Simulation summary

formula & space group & method & mass density [g cm⁻³] & E$_{hull}$ (compound itself excluded from the hull) [meV atom⁻¹] \\
\hline
BiMoO3 & R3c & r2SCAN+U & 8.57 & 73 \\